* δ1-MoN, (11-20) slab, 7.1-Å-thick slab: MACE-MPA-0 (machine-learned potential) surface formation energy 2.08 J/m²
* orthorhombic ordered Hf0.25Zr0.75N (space group Imm2), (100) slab, 7.9-Å-thick slab: PBEsol surface formation energy 2.81 J/m²
* rhombohedral NaCrSSe (space group R3m), (11-20) slab, 7.4-Å-thick slab: PBE surface formation energy 0.66 J/m²
* rhombohedral AlBN2 (space group R3m), (11-20) slab, 5.7-Å-thick slab: PBE surface formation energy 0.64 J/m²
* monoclinic ordered W0.5Mo0.5Si2 (space group C2/m), (100) slab, 3.9-Å-thick slab: PBEsol surface formation energy 2.63 J/m²
* trigonal In2AlSb2As (space group P3m1), (11-20) slab, 8.9-Å-thick slab: PBEsol surface formation energy 0.50 J/m²
* monoclinic HfO2, (010) slab, 5.2-Å-thick slab: revPBE (remark: doubtful: it includes the strain energy of another functional's geometry) surface formation energy 2.35 J/m²
* rhombohedral InScZnO4 (space group R3m), (11-20) slab, 5.1-Å-thick slab: PBEsol surface formation energy 1.19 J/m²
* L10 NiFe (space group P4/mmm), (101) surface, 8.1 Å film: PBE (remark: doubtful: it includes the strain energy of another functional's geometry) surface formation energy 2.40 J/m²
* PdNiGe2 (space group Pmc21), (010) surface, 11.9 Å film: PBE (remark: doubtful: it includes the strain energy of another functional's geometry) surface formation energy 1.35 J/m²
* hexagonal close-packed Pd, (0001) slab, 6.8-Å-thick slab: PET-OMAD-S (machine-learned potential) surface formation energy 1.46 J/m²; vs measured: Pd (fcc, Fm-3m): mean surface energy 2.1 J/m²
* orthorhombic NbWMo (space group Fmm2), (100) slab, 6.3-Å-thick slab: PBEsol surface formation energy 3.75 J/m²
* hexagonal La2O2S, (11-20) slab, 8.0-Å-thick slab: MACE-MPA-0+D3(BJ) (machine-learned potential) surface formation energy 1.16 J/m²
* orthorhombic WTiO4 (space group Cmmm), (010) slab, 3.4-Å-thick slab: r2SCAN surface formation energy 1.21 J/m²
* Zn2SSe (space group Pmc21), (010) surface, 13.4 Å film: PBE+D3(BJ) (remark: doubtful: it includes the strain energy of another functional's geometry) surface formation energy 0.53 J/m²
* tetragonal YSc2InN4 (space group I4/mmm), (100) slab, 7.0-Å-thick slab: PBEsol surface formation energy 1.08 J/m²